Calculated properties

Zn11Mg2 (#200) by r2SCAN => G-modulus 47 GPa, Young's modulus 119 GPa
In6PdBa (#123) by r2SCAN => G-modulus 24 GPa, Young's modulus 63 GPa
Pt2Ge (#139) by r2SCAN => G-modulus 56 GPa, Young's modulus 154 GPa
BiTaO4 (Pnna) by r2SCAN => G-modulus 49 GPa, Young's modulus 126 GPa
TiMgBi2O6 (#146) by r2SCAN+rVV10 => G-modulus 50 GPa, Young's modulus 129 GPa
Ti4ZrN6 (#12) by r2SCAN => G-modulus 160 GPa, Young's modulus 392 GPa
Cu3MgSc2 (#164) by r2SCAN => G-modulus 43 GPa, Young's modulus 111 GPa
Nb9RhS20 (#2) by r2SCAN+rVV10 => G-modulus 30 GPa, Young's modulus 72 GPa
ScKO2 (#166) by r2SCAN+rVV10 => G-modulus 72 GPa, Young's modulus 178 GPa
Zn2MgS3 (#9) by r2SCAN => G-modulus 29 GPa, Young's modulus 77 GPa
ZnTi3O (#221) by r2SCAN+rVV10 => G-modulus 56 GPa, Young's modulus 149 GPa
HgSbP (#156) by r2SCAN+D4 => G-modulus 10 GPa, Young's modulus 26 GPa
RuYO4 (#7) by r2SCAN => G-modulus 64 GPa, Young's modulus 169 GPa
Zn3Rb2O4 (#15) by r2SCAN => G-modulus 31 GPa, Young's modulus 80 GPa
MoRh15Co8S32 (#166) by r2SCAN => G-modulus 50 GPa, Young's modulus 129 GPa
Ta2La2BaN6 (#139) by r2SCAN => G-modulus 73 GPa, Young's modulus 185 GPa
Ba3OTe2 (#129) by r2SCAN+rVV10 => G-modulus 17 GPa, Young's modulus 45 GPa
InN by r2SCAN+rVV10 => G-modulus 56 GPa, Young's modulus 148 GPa
K3NaSe2 (P21/m) by r2SCAN+rVV10 => G-modulus 12 GPa, Young's modulus 29 GPa
KCaCO3F (#187) by r2SCAN+rVV10 => G-modulus 32 GPa, Young's modulus 83 GPa
zinc blende BeSe by r2SCAN+rVV10 => G-modulus 57 GPa, Young's modulus 139 GPa
GeC6P2H18Cl4 (P21/c) by r2SCAN+rVV10 => G-modulus 7 GPa, Young's modulus 17 GPa
Mg2C3 (Pnnm) by r2SCAN => G-modulus 49 GPa, Young's modulus 127 GPa
Bi3Sb (#166) by r2SCAN+rVV10 => G-modulus 18 GPa, Young's modulus 45 GPa